DFT results

Ge(110) with one F on each top Ge atom, etch step (*Ge)(*GeF)GeF2 + H(g) → (*GeF)GeHF2 + *Ge• (H• breaking the Ge-Ge back bond; once the site has reacted with 1 F2), 1.36 nm² cell | RPBE//r²SCAN+rVV10 (remark: not checked against measurements) | reaction energy relative to the separated reactants: -2.45 eV
InSb (space group F-43m) doped with 4.5×10²⁰ cm⁻³ Ge occupying 3.12% of the Sb sublattice, periodic array of neutral dopants, at the undoped r2SCAN+rVV10 lattice, no spin-orbit coupling | TASK on r²SCAN geometries (remark: not checked against measurements) | hole–dopant coupling strength (RMS matrix element × cell volume, Δk = 0.48 Å⁻¹, 0.25 eV from the VBM): 43 eV Å³
a-InGaZnO (In:Ga:Zn = 4:1:1), O atom (bonded to 4 In; 2.90 Å from the defect) at an O vacancy with one H 2.9 Å away (charge -1; as H on metal; the missing O was bonded to 3 In and 1 Zn; the metals nearest to the vacant site are In at 1.9 Å, In at 2.1 Å, Zn at 2.2 Å, In at 2.2 Å and In at 3.6 Å) | HSE06 on r²SCAN geometries (remark: such values missed their lab check; a learned potential made the glass; it may ionize in a larger cell; metals trap two of the electrons, and in HSE06 such forms are almost never as stable as charge +1) | ¹⁷O C_Q: 1.06 MHz
reaction Ti(N(CH3)2)2Cl2* → Ti(N(CH3)2)2Cl* + Cl* on Al-terminated Al3Ti(110) precovered with 5.0 C2H5 per nm², 1.4 nm² cell | optB88-vdW//rev-vdW-DF2 (remark: the same calculation in rev-vdW-DF2 missed its lab check on clean surfaces' barriers; only an estimate, as no saddle converged) | E_a from the adsorbed reactant: 0.99 eV | transition-state energy referenced to the vapour-phase reactant: 0.25 eV
encounter complex in the gas-phase protolytic reaction of W(OH)2F4 with H2O yielding W(OH)3F3 and HF, singlet | ωB97X-D3(BJ) | H–F distance (bond formed in the reaction): 2.13 Å | H–F Mayer BO (bond made in the reaction): 0.02
self-trapped holes (a peroxide at charge +2) in amorphous In-Ga-Zn oxide (In:Ga:Zn = 2:3:1), mean over sites at the top of the valence band | r²SCAN (remark: a learned potential made the glass; not checked against measurements, and a related check on crystals missed) | transition level (2+/0) above E_v: 0.05 eV
aqueous oxidation of the Si-Si bond of SiH(OSiH3)2-SiH3 (a cluster model of silicon's native oxide) by peracetic acid with HF, 3 further explicit waters, etchant at 1 mol/L, its parts already together, multistep oxidation | ωB97M-V/SMD//B3LYP-D4 (remark: this method missed its lab check) | gas-phase electronic contribution to the activation free energy at 25 °C: 69.5 kJ mol⁻¹ | continuum solvation correction ΔΔG_solv to the free-energy barrier at 25 °C: -39.6 kJ mol⁻¹ | vibrational zero-point term in the activation Gibbs energy at T = 25 °C: 5.0 kJ mol⁻¹ | thermal enthalpy contribution to the Gibbs free energy of activation at 25 °C: -0.8 kJ mol⁻¹ | entropic contribution (−TΔS‡) to the Gibbs free energy of activation at 25 °C: 60.5 kJ mol⁻¹
Ru (space group P6_3/mmc, No. 194), random substitution of ruthenium by germanium, 3.1 per 100 lattice sites | r²SCAN on PBEsol geometries | density of states at the Fermi level: 0.77 states/(eV atom)
decomposition of surface-bound CHCHCCHCHCHCCH to surface-bound CHCHCCHCHCHCC and hydrogen adatom on Rh(100) | r²SCAN+rVV10//rev-vdW-DF2 (remark: the same calculation in rev-vdW-DF2 missed its lab check) | E_a from the adsorbed reactant: 0.80 eV
(110)-oriented molybdenum with 1.2 × 10¹⁴ hydrogen atoms/cm² added to its bare surface, recoil ejection of Mo from the surface, kick along the outward normal to the Mo atom, which has 10 Mo-Mo and 1 Mo-H bonds to the surface and lies 1.11 Å below the highest atom, 0.84 nm² cell at 0 K | r²SCAN (remark: this method missed its lab check on differences between elements' cohesive energies) | unrelaxed removal energy of neutral Mo (all atoms fixed): 7.38 eV
OH-terminated SiO2(101) (α-cristobalite, single silanols, 4.9 OH nm⁻²), etch step (*O)3SiF + H2O(g) → (*O)2SiF(OH) + *OH (H2O breaking the Si-O back bond; biaxially strained by -2%), 1.57 nm² cell | r²SCAN+rVV10 | Si–O distance of the newly created bond at the product geometry: 1.63 Å | O–H distance of the newly created bond at the product geometry: 0.98 Å
amorphous InZnO_x (In/Zn = 2/1), O atom (neighbours Zn at 2.01 Å (which has 4 O), In at 2.11 Å (5 O), In at 2.11 Å (6 O); 2.48 Å from the defect) at an O vacancy with one H 3.8 Å away (charge -1; as H on metal; the missing O was bonded to 3 In and 1 Zn; the metals nearest to the vacant site are Zn at 1.8 Å, In at 1.8 Å, In at 2.2 Å, Zn at 2.9 Å and In at 3.2 Å) | LAK ΔSCF on r²SCAN geometries (remark: not checked against measurements; a learned potential made the glass; it may ionize in a larger cell; metals trap two of the electrons, and in HSE06 such forms are almost never as stable as charge +1; without the cell's charged background, about 0.2 eV higher per unit of positive charge) | O 1s core-level shift (CLS) from the mean O binding energy in the pristine film: -0.82 eV
amorphous In-Ga oxide (In:Ga = 2:1), In atom (bonded to 6 O at 2.14 to 2.32 Å), defect-free, quenched sample 5 | r²SCAN (remark: such values missed their lab check, which had only other elements; a learned potential made the glass; the sign means little, as η is near 1) | ¹¹⁵In quadrupolar coupling constant C_Q: 84 MHz | EFG asymmetry parameter η: 0.96
Pt (space group Fm-3m), I migration by the interstitial mechanism, on the way I takes a site of Pt and pushes that atom out, under 1 bar each of HI and H2, as if the solution stayed dilute and no compound formed | RPBE + harmonic transition-state theory on rescaled r²SCAN geometries and vibrations (remark: not checked against measurements; run without spin, though r2SCAN would give the crystal moments; the small cell strains the interstitial, raising its energy; the small cell strains the saddle, raising its energy; one saddle of the network is mostly a move of host atoms, with an assumed prefactor) | common logarithm of the permeability coefficient in atoms per metre per second at 100 °C: -86.2 | common logarithm of the permeability coefficient in atoms per metre per second at 400 °C: -39.9 | common logarithm of the permeability coefficient in atoms per metre per second at 800 °C: -18.3
C interstitial near the interface of SiO2 on both c-plane faces of 4H-SiC (model no. 3), 1.3 Å into the amorphous SiO2 from interface 1, the Si face, (0001), of 4H-SiC against SiO2, bonded to 1 O + 1 Si at charge +2, bonded to 1 O + 2 Si at charge -2 | HSE06 (remark: one site in one model; this method missed its lab check) | C-13 Fermi contact hyperfine constant A_iso of the most spin-polarized atom, charge state -1: 62.8 MHz
wurtzite AlN (space group P63mc), Ti on Al's site, charge 0, spin 1/2, about Cs symmetry, nucleus: N with 3 Al at 1.86 to 1.88 Å and 1 Ti at 2.00 Å, 2.0 Å from the atom with the most spin, mean of 2 alike | r²SCAN on HSE06 geometries | ¹⁴N NQCC: -0.53 MHz | net unpaired spin inside the atomic Voronoi polyhedron: 0.021 electrons
ZnInGaO4 (space group R3m, No. 160), Pt-for-Ga substitution, ordered model, neutral, 1 unpaired electron | r²SCAN | minimum principal value of the onsite force-constant tensor Φ_ii of the platinum atom: 13.6 eV/Å² | on-site IFC of Pt (intermediate axis): 25.3 eV/Å² | on-site IFC of Pt (stiffest axis): 33.7 eV/Å²
β-Si3N4(0001) slab capped with 6.0 NH2/nm² and 6.0 NH/nm², etch step (*N)2Si(OH)2 + HF(g) → (*N)SiF(OH)2 + *NH (HF breaking the Si-N back bond; once the site has reacted with 1 H2O; the site also has a dative bond to *NH2), 1.50 nm² cell | transition-state theory on HSE06-D3(BJ)//r²SCAN+rVV10 (remark: r2SCAN+rVV10 missed its lab check on barriers; a higher saddle may lie on the way; a lower path may exist; includes the relief of any strain from the step before) | log10 of the reaction rate per free site in s⁻¹ from the gas phase at 1 Torr and 250 °C: -3.1 | log10 of the reaction rate per free site in s⁻¹ from the gas phase at 1 Torr and 600 °C: -0.8 | common logarithm of the rate coefficient in s⁻¹ for crossing the barrier from the adsorbed state at 25 °C: -10.1 | common logarithm of the rate coefficient in s⁻¹ for crossing the barrier from the adsorbed state at 250 °C: -0.4 | common logarithm of the rate coefficient in s⁻¹ for crossing the barrier from the adsorbed state at 600 °C: 4.9
sinoite (Si2N2O), C-for-N substitution, net spin 0 μB at charge +1 and 1 μB at charge 0 | DD-r²SCAN (remark: such values missed their lab check) | vertical emission energy for radiative electron capture at charge state +1: 6.44 eV | optical ionization energy (vertical) for hole detrapping from charge +1: 1.60 eV
beta-Ga2O3 (space group C2/m), Mo on Ga's site, on the Ga site with 6 O neighbours at a mean 2.00 Å, net spin 0 μB at charge +3 and 1 μB at charge +2, in a metastable form at charge +3 | HISS (remark: from an extrapolated curve; such barriers missed their lab check, and real ones can be far lower) | classical activation energy for electron capture at charge +3, from the CC diagram: 1.58 eV
solid C20H44Cl2N4Si2 (SMILES CC(C)(C)N1CCN(C(C)(C)C)[Si]1(Cl)[Si]1(Cl)N(C(C)(C)C)CCN1C(C)(C)C), molecular crystal, space group P21/c, 4 formula units per primitive cell | PBE0-D4//rev-vdW-DF2 (remark: the same calculation in rev-vdW-DF2 missed its lab check on differences between like compounds) | static sublimation energy without vibrational contributions: 116.7 kJ mol⁻¹ | latent heat of sublimation at 298 K, estimated by subtracting 2RT from the static energy: 111.8 kJ mol⁻¹ | D4 dispersion contribution to the static sublimation energy: 137.1 kJ mol⁻¹
GaP, interstitial Cl atom, in the lowest form on its migration path | r²SCAN (remark: a rival form or path lies close; not checked against measurements) | ΔV_rel (q = -1, E_F = E_V): 25.9 Å^3 | relaxation volume ΔV_rel of the -1 charge state, Fermi energy at the conduction band edge: 29.0 Å^3
reaction HCN* → CN* + H* on Ir(111) precovered with 6.8 CN per nm², 1.03 nm² cell | r²SCAN+rVV10//rev-vdW-DF2 (remark: the same calculation in rev-vdW-DF2 missed its lab check on clean surfaces' barriers; the layer rearranges into a higher form than its reference, and a lower one may exist; the barrier may be too high, as the path starts above the reactants' lowest state; the search may have missed a lower arrangement of the layer) | reverse reaction barrier with respect to separately adsorbed products: 0.70 eV
amorphous In-Ga oxide (In:Ga = 1:5), Ga atom (bonded to 4 O; to 5 O without the defect; 2.28 Å from the defect) at interstitial H (charge +1; as a hydroxyl; nearest metals Ga at 2.3 Å, Ga at 2.6 Å, Ga at 2.8 Å, Ga at 2.8 Å and Ga at 2.8 Å) | LAK on r²SCAN geometries (remark: such values missed their lab check; a learned potential made the glass) | ⁷¹Ga QCC (C_Q): 18.0 MHz
diamond cubic Si (space group Fd-3m), S on Si's site next to interstitial Ni, charge +1, spin 1/2, about C1 symmetry, nucleus: Si with 4 Si at 2.34 to 2.36 Å, 7.01 Å from the atom with the most spin | HSE06 (remark: the isotropic part lacks core polarization) | eigenvalue of A(²⁹Si) closest to zero: -16.0 MHz | ²⁹Si hyperfine parameter A_2 (principal values ordered by magnitude): -16.3 MHz | largest-magnitude principal component of A(²⁹Si): -18.6 MHz
Mo(NH3)(PF3)3* → Mo(PF3)3* + NH3* on the Mo/N-terminated β-Mo2N(001) surface | harmonic transition-state theory on optB88-vdW//rev-vdW-DF2 (remark: the same calculation in rev-vdW-DF2 missed its lab check on barriers) | 200 °C forward rate constant, log10(k/s⁻¹): 12.9 | 300 °C forward rate constant, log10(k/s⁻¹): 13.0 | 400 °C forward rate constant, log10(k/s⁻¹): 13.0
lone Cu adatom on the Mn-alloyed Ta(110) surface, with Mn in 25% of top-layer sites | PBEsol (remark: the clean slab's structure differs between functionals; the added element's arrangement is assumed) | d_TS(ad–Ta), shortest, lowest-barrier hop: 2.48 Å | adatom z coordinate at the saddle point of the easiest hop, with the clean surface's topmost atom at z = 0: 2.04 Å | net atomic charge from Bader analysis at the saddle of the easiest hop: -0.34 e | abs(μ_spin) on the adatom (Hirshfeld, easiest-hop saddle): 0.00 μB
lone niobium adatom on suspended monolayer 1H-MoSe2 with one Mo vacancy and its entire first Se coordination shell of six atoms also vacant | RPBE on r²SCAN+rVV10 geometries (remark: the same calculation in r2SCAN+rVV10 missed its lab check; includes a lasting relaxation of the sheet; the empty opening is metastable) | binding energy at the most stable site, relative to the free atom (positive = bound): 8.28 eV | saddle-point energy for passing through, measured from the free-atom limit: -7.50 eV | lowest-energy-site energy with respect to an adatom on the pristine monolayer: -6.58 eV | energy relative to an adatom on the pristine sheet at the transition state for passing through: -5.80 eV
W (space group Im-3m, No. 229), ordered alloy with Ag substituting for 1 of 16 W atoms, neutral W15Ag cell of symmetry Pm-3m, in tension along [100], other stresses relaxed | r²SCAN | transverse strain perpendicular to the loading direction and to [010] at 1% tensile strain: -0.3 % | transverse strain perpendicular to the loading direction and to [010] at 2.5% tensile strain: -0.7 % | transverse strain perpendicular to the loading direction and to [010] at 5% tensile strain: -1.5 % | transverse strain perpendicular to the loading direction and to [010] at 7.5% tensile strain: -2.2 % | transverse strain perpendicular to the loading direction and to [010] at 10% tensile strain: -3.1 % | transverse strain perpendicular to the loading direction and to [010] at 12.5% tensile strain: -4.0 %
a single Au adatom at a B step (with a triangular microfacet) of Co(0001) | transition-state theory on RPBE (remark: the same calculation in r2SCAN+rVV10 missed its lab check on barriers; only a scale, as the barrier is under 3 kT) | intralayer hop rate per path on the terrace, 25 °C: 9e+10 s⁻¹ | intralayer hop rate per path on the terrace, 100 °C: 1.4e+11 s⁻¹ | intralayer hop rate per path on the terrace, 250 °C: 2.5e+11 s⁻¹ | intralayer hop rate per path on the terrace, 400 °C: 3.3e+11 s⁻¹
a-InGaZnO (In:Ga:Zn = 3:2:1), O atom (bonded to 1 In and 2 Ga; 3.59 Å from the defect) at interstitial H (charge -1; as a hydroxyl; nearest metals Zn at 2.4 Å, Ga at 2.4 Å, Ga at 2.5 Å, Ga at 2.7 Å and In at 2.9 Å) | HSE06 on r²SCAN geometries (remark: such values missed their lab check; a learned potential made the glass; metals trap two of the electrons, and in HSE06 such forms are almost never as stable as charge +1; includes a lasting rearrangement of the glass) | ¹⁷O C_Q: 5.84 MHz
ordered Ga0.5Al0.5Sb (space group P-4m2, No. 115), Ag-for-Al substitution, an ordered alloy | r²SCAN+rVV10 (remark: the spin is unsure) | unpaired-electron count n_unp at a net charge of -1: 1 | unpaired-electron count n_unp at a net charge of -2: 0.0 | Ag site-projected magnetic moment inside the PAW augmentation sphere, defect charge -1: 0.06 μB